With r2SCAN+rVV10, we obtain for NiScAlS4 in Imma, orthorhombic an enthalpy of formation of -1.35 eV per atom.
Calculations on OsSb2O7 in P-1, triclinic with r2SCAN+rVV10 yield a ρ of 7.54 g/cm³, a formation energy with respect to competing phases of 91 meV atom⁻¹, an atomisation energy per atom of 4.71 eV per atom and an electronic density of states at the Fermi level N(EF) of 0.09 per eV per atom.
Calculations on LiBa4AlMo2O12 in Fd-3m, cubic with r2SCAN yield a net magnetization of 0.00 μB/atom.
With r2SCAN+rVV10, we obtain for Y5Bi3 in P6_3/mcm, hexagonal (remark: the magnetic order is undecided) a net magnetization of 0.16 μB/atom.
Calculations on Cd2Au2S3 in F222, orthorhombic with r2SCAN yield a compression modulus of 58 GPa.
With r2SCAN, we obtain for GaAlBN3 in Pmm2, orthorhombic an atomic volume of 11.8 Å³ per atom.
With r2SCAN+rVV10, we obtain for GaSnTaO6 in P4_2nm, tetragonal a net magnetization of 0.00 μB/atom.
Calculations on ZnAlPO in Pca2_1, orthorhombic with r2SCAN+rVV10 yield an enthalpy of formation of -1.50 eV per atom.
With r2SCAN, we obtain for Bi2O3 in I-43d a ρ of 7.07 g/cm³, a formation energy with respect to competing phases of 161 meV atom⁻¹ and an atomisation energy per atom of 3.74 eV per atom. Experimentally, Bi2O3 (P21/c) has a cohesive energy of 3.61 eV per atom (heats of formation). Experimentally, Bi2O3 (bismite, P21/c) has a density of 9 g/cm³.
Calculations on TaBO4 in I4_1/a, tetragonal with HSE06 yield a calculated minimum direct energy gap of 4.93 eV, a ρ of 8.78 g/cm³ and a formation energy with respect to competing phases of 223 meV atom⁻¹. Measurements on TaBO4 (behierite, I41/amd) find a density of 7.86 g/cm³.
With r2SCAN+rVV10, we obtain for LaCrNbO7 in P21/c (no spin) a ρ of 4.31 g/cm³ and an atomisation energy per atom of 6.25 eV per atom.
Calculations on Zn2GaO3(NO3) in Cm, monoclinic with r2SCAN+rVV10 yield a net magnetization of 0.00 μB/atom.
Calculations on Sr2LaSi in P4_2/n, tetragonal with r2SCAN yield an enthalpy of formation of -0.33 eV per atom.
Calculations on ScMoN2 in P6_3/mmc, hexagonal with r2SCAN yield a ρ of 6.71 g/cm³, a formation energy with respect to competing phases of 136 meV atom⁻¹, an atomisation energy per atom of 6.04 eV per atom and an electronic density of states at the Fermi level N(EF) of 0.76 per eV per atom.
Calculations on SbAsTe2Se in C2/m, monoclinic with r2SCAN+rVV10 yield a shear modulus of 19 GPa and a Young's modulus of 46 GPa.
Calculations on Hf2ON2 in Cmc2_1, orthorhombic with evGW0 from r2SCAN yield a minimum direct band gap (evGW0) of 4.97 eV.